| compound | space group | case | functional | remark | result | measured |
|---|---|---|---|---|---|---|
| monoclinic AgPTe3 | C2/m | - | PBE | - | volume 30 Å³/atom | - |
| rhombohedral SnHg2NiLi4 | R3m | - | WC | - | density of states within about 0.4 eV of the Fermi level 0.357 states/eV per atom | - |
| WGeSi | I4mm | neutral Ge vacancy, 27-atom cell, from the pure elements | PBE | - | formation energy 1.7 eV | - |
| Al3In5Ga2As10 | Pm | - | r2SCAN | - | hole mass (harmonic mean over directions) 0.141 m_e; energy of mixing from In4GaAs5 and Al4GaAs5 in the Cm structure 5.917 meV/atom | - |
| orthorhombic Ga2Sc3YN6 | Pmm2 | - | PBEsol | - | calculated band gap 0.8 eV | - |
| (100) bronze-phase TiO2 surface | - | 11.7 Å slab | BLYP | doubtful: it includes the strain energy of another functional's geometry | surface energy 0.7 J/m2 | TiO2 (rutile, P42/mnm): mean surface energy 2.2 J/m² (surface enthalpy) |
| triclinic Ga9In2YN12 | P1 | neutral missing gallium atom (site 4 of 9), 24-atom host supercell | PBE | - | mean outward shift of the defect site's first shell of neighbours 0.146 Å; largest shift of a host atom 0.276 Å | - |
| (11-20) trigonal MoWNb surface | P3m1 | 4.5 Å slab | SevenNet-l3i5 (machine-learned potential) | - | surface energy 2.5 J/m2 | - |
| calcite-type FeBO3 | R-3c | - | LDA+U | - | largest spin moment on one atom 4.175 μB | ordered moment 4.7 μB (for Fe, 77 K) |
| tr6-CaSi2 | - | cadmium at the calcium position, 1-in-8 replacement | MACE-MPA-0 (machine-learned potential) | - | substitution energy 2.0 eV | - |
| monoclinic CoAsP | P21 | - | PBE | doubtful | electron effective mass 1.18 m_e | - |
| TiNi martensite | - | -1.5% biaxial strain in the (010) plane | PBE | - | density of states within about 0.4 eV of the Fermi level 0.930 states/eV per atom | - |